DFT results

| Formula | System | Functional | Remark | Core-level Zr 3d5/2 binding-energy shift (relative to the substrate's own line) [eV] |
|---|---|---|---|---|
| bare m-ZrO2(-111) surface | surface Zr atom (bonded to 6 O, and to O of the adsorbate; 1.3 Å below the adsorbate-free surface's top heavy atom) beside intact adsorbed CF3COOH, coverage 0.75 per nm² | PBEsol ΔSCF on r²SCAN+rVV10 geometries | its lab check passed, but had no case like this; at best metastable, as a reacted form is lower; a bond of the surface opens; less sure for a transition metal in a compound | 0.12 |